Calculated properties

According to ωB97X-D3(BJ), gaseous RuH2(CO)⁻ (doublet, anion of: carbonyldihydridoruthenium) has a max. Hirshfeld spin on any one H atom of 0.00 and a Hirshfeld spin population on the carbonyl ligand of -0.02.